Within rVV10, strontium bismuth sulfide (SrBi2S4) (No. 166) is found to have an elastic tensor component C13 of 25.58 GPa, an elastic tensor component C33 of 47.99 GPa, an elastic tensor component C44 of 24.29 GPa and a Poisson's ratio (Voigt–Reuss–Hill average) of 0.258.